Q: What does r2SCAN give for PPd<sub>6</sub>Zn<sub>2</sub> (space group No. 189)?
A: The reflectance at 450 nm is 50 %, the reflectance at 550 nm is 51 %, the reflectance at 633 nm is 55 % and the reflectance at 650 nm is 56 %.

Q: What does r2SCAN give for LaP<sub>2</sub>Zn<sub>2</sub> (space group No. 164)?
A: The reflectance at 450 nm is 41 %, the reflectance at 550 nm is 35 %, the reflectance at 633 nm is 31 % and the reflectance at 650 nm is 30 %.

Task: estimate the r2SCAN result for AgIrMg<sub>2</sub> (space group No. 123).
Answer: reflectance at 450 nm 52 %, reflectance at 550 nm 60 %, reflectance at 633 nm 65 % and reflectance at 650 nm 65 %

Q: What does r2SCAN give for NPtTi<sub>3</sub> (space group No. 74)?
A: The reflectance at 450 nm is 44 %, the reflectance at 550 nm is 48 %, the reflectance at 633 nm is 51 % and the reflectance at 650 nm is 51 %.